DFT results

Pd8GaGe2 [Immm], (001) surface, 5.8 Å film / DFT (r2SCAN) / surface energy 1.40 J/m2
Ag<sub>12</sub>In<sub>3</sub>Au [Fmm2] / hybrid DFT (HSE06) (remark: doubtful: it includes the strain energy of another functional's geometry) / energy of mixing from Ag3In and Ag3Au in the Pmmn structure -1.494 meV/atom
KBr<sub>3</sub> (010) surface [P-1], film 12.3 angstroms in thickness / DFT (r2SCAN) / electron affinity 4.74 eV
Y2PTe [R-3m], (11-20) surface, 6.1 Å film / DFT (r2SCAN) (remark: doubtful) / density of states within about 0.2 eV of the Fermi level 0.372 states/eV per atom
ordered InP<sub>0.25</sub>Sb<sub>0.75</sub> (11-20) surface [R3m], film 11.2 angstroms in thickness / DFT (r2SCAN) / mean distance to the nearest neighbour 2.717 Å / distance between the film's outermost nuclei 9.910 Å / shortest distance between two atoms 2.510 Å
GaAlSe<sub>3</sub> [R3c], v<sub>Ga</sub>[0], calculated in a cell of 30 atoms / r²SCAN+D4 / computed widest gap near the Fermi level 0.641 eV / computed gap between filled and empty levels 0.000 eV
Pd<sub>5</sub>SnSe<sub>2</sub> [I4/mmm], two-dimensional (2D) nanosheet, number of layers: 2 / HSEsol / work function 5.15 eV
Sc<sub>6</sub>As<sub>2</sub>SeS<sub>3</sub> [C2] / DFT (r2SCAN) / transverse speed of sound in a polycrystal 3.728 km/s / elastic Debye temperature 460.6 K
SrGeV<sub>2</sub>O<sub>8</sub> (100) surface [C2/m], film 4.2 angstroms in thickness / DFT-PBEsol / ionization potential 6.41 eV
ordered Mg<sub>0.5</sub>Hg<sub>0.5</sub>S, (010)-cut slab, with a thickness of about 9 Å, orientation given in the ordered crystal's own axes / hybrid DFT (HSE06) / computed smallest direct gap 2.308 eV
Ba2Cu4Zn5 [C2/m], (001) surface, 12.4 Å film / hybrid DFT (HSE06) / computed band gap 0.00 eV
BaCoO<sub>2</sub> (10-10) surface [P3<sub>1</sub>21], film 6.6 angstroms in thickness / hybrid DFT (HSE06) / mean distance to the nearest neighbour 2.040 Å / distance between the film's outermost nuclei 6.049 Å / shortest distance between two atoms 1.774 Å
SrGe<sub>3</sub> [I4/mmm], Si<sub>Ge</sub> (site 2 of 2), site fraction 1/24 / hybrid DFT (HSE06) / density of states within about 0.4 eV of the Fermi level 0.330 states/eV per atom
YScCSe [P-3m1], Ge<sub>C</sub> (next to 6 Sc), site fraction 1/8 / DFT (r2SCAN) / density of states within about 0.4 eV of the Fermi level 0.087 states/eV per atom
Sc<sub>3</sub>Hf<sub>5</sub>N<sub>8</sub> [R-3m] / SevenNet-0 (machine-learned potential) / formation energy -1.91 eV/atom
anti-CdI2-type Ti<sub>2</sub>O / TM / density of states within about 0.4 eV of the Fermi level 0.395 states/eV per atom
In6TeS2Se3 [Cm], sheet, 1 layer / rVV10 (remark: doubtful) / ionization potential 5.86 eV
Ta<sub>2</sub>CrS<sub>5</sub>Se [Cm] / rVV10 / density of states within about 0.2 eV of the Fermi level 0.476 states/eV per atom / spin polarisation near the Fermi level -91.68 % / shear modulus (Hill average) 25.43 GPa / Young's modulus (Hill average) 64.86 GPa / largest spin moment on one atom 1.752 μB / Poisson's ratio (Hill average) 0.276
Co<sub>3</sub>PdNi<sub>3</sub> [R3], Zn<sub>Pd</sub>, site fraction 1/4 / DFT (r2SCAN) / lattice constant a 6.642 Å / lattice constant c 6.158 Å / mean distance from the doped site to its 12 nearest neighbours 2.520 Å / change in volume per atom -0.853 %
BaRuPF [P4/nmm], (100) surface, 10.2 Å film / EV93 / density of states within about 0.2 eV of the Fermi level 0.277 states/eV per atom
ordered CdS<sub>0.25</sub>Se<sub>0.75</sub> [P3m1], Ga<sub>Cd</sub> (site 3 of 8), site fraction 1/24 / MACE-MPA-0 (machine-learned potential) / substitution energy 0.48 eV
Fe<sub>11</sub>Co<sub>5</sub> [P4/mmm], v<sub>Fe</sub>[0] (site 3 of 4), 32-atom supercell, Fe-rich conditions / DFT-PBEsol / formation energy 1.88 eV
IrCo<sub>6</sub>Pt [Pmmm], v<sub>Pt</sub>[0], 32-atom host supercell, chemical potentials taken from the elemental phases / DFT (r2SCAN) (remark: doubtful: it includes the strain energy of another functional's geometry) / formation energy 1.20 eV
LuIn<sub>8</sub>As<sub>9</sub> [R3m], dopants far apart / rev-vdW-DF2 (remark: doubtful: it includes the strain energy of another functional's geometry) / interaction energy of the pair (negative for attraction) -0.002 eV